Simulation summary

r²SCAN run on Sc8OsAg2 (C2/m) finished: R(450 nm) = 47 %, R(550 nm) = 48 %, R(633 nm) = 46 %, R(650 nm) = 46 %
r2SCAN+rVV10 run on Cs₃NpS₄ (Cmmm) finished: VB1–VB2 splitting in the spin channel of the VBM = 0.01 eV
r²SCAN run on Sr₂AuSn₃ (Fmmm) finished: E_f = -0.7 eV/atom
r²SCAN run on Y₂Ag₂Zn₃ (C2/m) finished: D(E_F) = 0.49 per eV per atom